## GaAlB2N4 (space group R3m)
DD-r2SCANH results
calculated electronic band gap: 4.67 eV